Simulation summary

wurtzite CdS (P63mc), +1% biaxial strain in the (0001) plane; CHGNet 0.3.0+D3(BJ) (machine-learned potential); lowest zone-center optical phonon frequency (negative if imaginary): 46.40 cm-1
NbTa3S7Se (P3m1, #156), -1.5% biaxial strain in the (0001) plane; PBE+D3(BJ) (remark: doubtful); average DOS within approximately ±0.4 eV of the Fermi level: 0.639 states/eV per atom
Ga4PAs2Sb (Pm, #6), -1.2% biaxial strain in the (001) plane; GFN1-xTB (tight binding); strain energy: 2.603 meV/atom; mean biaxial stress (tension positive): -1.417 GPa
CrSiTe3, two-dimensional structure, +1% biaxial strain in its plane; PBE; electron affinity (EA): 4.45 eV
InAgCs2Cl6 double perovskite, +4.5% biaxial strain in the (001) plane, other dimensions held; PBE; electron effective mass: 0.39 m0
MnKB3O6 (P-1, #2); PBE+U; unit-cell edge length a: 7.037 Å; lattice parameter b: 7.048 Å; c-axis lattice parameter: 7.204 Å
Pb2TiVO6 (Pmm2); PBE; density of states at the Fermi energy: 0.295 states/eV per atom
Co4Mn2GeSb (R-3m, #166); LDA; unit-cell edge length a: 4.052 Å; c-axis lattice parameter: 19.90 Å; crystal density: 9.507 g/cm3; mean nearest-neighbour (NN) spacing: 2.415 Å
Ti2PbBaO6 (Amm2, #38); PBEsol; calculated band-gap energy: 1.77 eV
SnSiGe2 (I-42d, #122), -3% biaxial strain in the (001) plane, other dimensions held; PBEsol; mean nearest-neighbour (NN) spacing: 2.419 Å; min. Si–1NN distance: 2.365 Å; largest Si–ligand distance in the first coordination shell: 2.365 Å
GeSi2O6 (C222, #21), -1% uniaxial strain along [100]; rigid-ion Morse (force field); atomic volume: 14.8 Å3/atom
RuVSi (F-43m, #216), on the lattice of VNiSi; PBEsol; average DOS within approximately ±0.2 eV of the Fermi level: 1.335 states/eV per atom; ⟨v_F⟩: 2.577 10⁵ m/s